{"formula": "[Zn(NO2)(H2O)4]⁺ dissolved in water", "case": "distorted octahedral, singlet, ligand bound by 2 O; ligand, in any protonation state: nitrite", "xc": "ωB97M-V/SMD//B3LYP-D4 with no outer waters", "lowest Wiberg bond order from Zn to the ligand's O": 0.12, "highest Wiberg bond order from Zn to the ligand's O": 0.14, "Zn–Ow Wiberg bond index (min)": 0.10, "greatest Zn–Ow Wiberg index among the water ligands": 0.11}